First-principles data

formula, symmetry, case, theory, result
Mn3GaN, Pm-3m, "+1.5% biaxial strain in the (001) plane, other dimensions held", MACE-MPA-0 (machine-learned potential), E_strained − E_unstrained 4.522 meV atom⁻¹; mean biaxial stress (tension positive) 4.252 GPa
ReSSe, P-3m1, "+3% biaxial strain in the (0001) plane, other dimensions held", r2SCAN+D3(BJ), average nearest-neighbor distance 2.428 Å; shortest S–X distance (X in the first shell) 2.377 Å; longest S bond length in the first coordination shell 2.377 Å